[MACE-MPA-0 (machine-learned potential)] scheelite LuNbO4 in I41/a: formation energy = -3.29 eV per atom
[PET-MAD-S 1.6 (machine-learned potential)] AgInSeTe in Cc, monoclinic: formation energy = -0.45 eV per atom
[r2SCAN meta-GGA] Y5Zn in P4/mmm, tetragonal (remark: doubtful: it includes the strain energy of another functional's geometry): formation energy = -0.08 eV per atom
[HSE06 hybrid DFT] Ga4Ge2Sc3 in P-62m, hexagonal (remark: doubtful: it includes the strain energy of another functional's geometry): formation energy = -0.55 eV per atom
[rev-vdW-DF2] C3Cu2S3 in P-1, triclinic (remark: doubtful: it includes the strain energy of another functional's geometry): formation energy = -0.02 eV per atom
[PET-OMat-S (machine-learned potential)] In3ScSe6Y2 in C2/m, monoclinic: formation energy = -1.28 eV per atom
[DFT-LDA] F2O9Pb2Ti4 in C2/m, monoclinic: formation energy = -3.16 eV per atom
[PET-OMat-S (machine-learned potential)] Al3Ga5P2Sb6 in Pm: formation energy = -0.17 eV per atom
[HSE06 hybrid DFT] Mg2Zn3S5 in I-4m2: formation energy = -1.20 eV per atom
[GGA-PBEsol] Hf5RuSZr in P1, triclinic: formation energy = -0.44 eV per atom
[DFT-LDA] CaFeNiSi2 in I-4m2, tetragonal (remark: doubtful: it includes the strain energy of another functional's geometry): formation energy = -0.68 eV per atom
[WC] Ga3Si5V4 in P1, triclinic (remark: doubtful: it includes the strain energy of another functional's geometry): formation energy = -0.16 eV per atom
[PET-MAD-S 1.6 (machine-learned potential)] Cu21Ge2Si in Immm, orthorhombic: formation energy = 0.01 eV per atom
[optB88-vdW] Zr6MnSnPb in P-6 (remark: doubtful: it includes the strain energy of another functional's geometry): formation energy = -0.29 eV per atom
[r2SCAN+D3(BJ)] NbO4Zr in C2/m, monoclinic: formation energy = -3.16 eV per atom
[r2SCAN+rVV10] Br6CaHf in Pmma, orthorhombic (remark: doubtful: it includes the strain energy of another functional's geometry): formation energy = -1.92 eV per atom
[r2SCAN meta-GGA] Ir3V2Zn in P4/mmm, tetragonal: formation energy = -0.49 eV per atom
[WC] SrCa3Pd4P4 in Pmm2 (remark: doubtful: it includes the strain energy of another functional's geometry): formation energy = -1.07 eV per atom
[HSE06+D3(BJ)] MoS2Se2Ta in P2/m, monoclinic (remark: doubtful: it includes the strain energy of another functional's geometry): formation energy = -0.96 eV per atom
[HSE06 hybrid DFT] Cs2CuAuBr6 in I4/mmm: formation energy = -1.08 eV per atom
[GGA-PBEsol] Bi2Ge2O7 in C2/m, monoclinic: formation energy = -1.52 eV per atom
[PET-OMAD-S (machine-learned potential)] LiCu2AgCl4 in I-4: formation energy = -0.76 eV per atom
[GGA-PBEsol] Co4Fe6Mn3Ni2 in P-1, triclinic (remark: doubtful): formation energy = 0.03 eV per atom
[AM05] Bi2Cs2O5 in P1, triclinic (remark: doubtful: a reported test of magnetic order or of stability may not show what is said of it): formation energy = -1.24 eV per atom